{"compound": "ordered W0.75Mo0.25Ge0.25Si1.75", "space_group": "Amm2", "method": "PET-OMat-S (machine-learned potential)", "lowest optical phonon frequency at Γ (imaginary shown as negative) [cm⁻¹]": 128.2}
{"compound": "ordered Ta0.5Nb0.5P", "space_group": "Cm", "method": "MACE-MPA-0 (machine-learned potential)", "lowest optical phonon frequency at Γ (imaginary shown as negative) [cm⁻¹]": 87.32}
{"compound": "ThVB4", "space_group": "Cmmm", "method": "SevenNet-0 (machine-learned potential)", "lowest optical phonon frequency at Γ (imaginary shown as negative) [cm⁻¹]": 80.49}
{"compound": "quartz (SiO2)", "space_group": "P3121", "method": "PET-OMAD-S (machine-learned potential)", "lowest optical phonon frequency at Γ (imaginary shown as negative) [cm⁻¹]": 120.0}